Crystal & System & Method & Remark & log10 rate constant (upper bound, cm3 molecule-1 s-1, 100 °C, high-P limit) & log10 rate constant (upper bound, cm3 molecule-1 s-1, 200 °C, high-P limit) & log10 rate constant (upper bound, cm3 molecule-1 s-1, 300 °C, high-P limit) & log10 rate constant (upper bound, cm3 molecule-1 s-1, 400 °C, high-P limit) \\
\hline
gas-phase protolysis Cu(dmap)2 + H2O2 → Cu(dmap)(OOH) + Hdmap & Hdmap: 1-dimethylamino-2-propanol, dmap: 1-dimethylamino-2-propoxide & collision-limit rate theory on ωB97M-V//ωB97X-D3(BJ) & this method missed its lab check on rates; no saddle was found, and the real rate may be far lower & -16.3 & -14.3 & -13.0 & -12.1 \\
exchange reaction SnHCl(g) + BH₃(g) → SnH₂(g) + BH₂Cl(g) & - & collision-limit rate theory on CCSD(T)//ωB97X-D3(BJ) & not checked against measurements; no saddle was found, and the real rate may be far lower; the pair may be trapped as a complex & -14.5 & -13.4 & -12.6 & -12.1 \\
exchange reaction NiHCl(g) + AlH₃(g) → NiH₂(g) + AlH₂Cl(g) & - & collision-limit rate theory on ωB97M-V//ωB97X-D3(BJ) & not checked against measurements; no saddle was found, and the real rate may be far lower; a ground state's spin is unsure; the pair may be trapped as a complex & -9.3 & -9.3 & -9.3 & -9.2 \\
the gas-phase ligand exchange VCl4 + BH3 → VHCl3 + BH2Cl & - & collision-limit rate theory on ωB97M-V//ωB97X-D3(BJ) & not checked against measurements; no saddle was found, and the real rate may be far lower; a second search found a slower path, over a saddle & -10.3 & -9.7 & -9.4 & -9.3 \\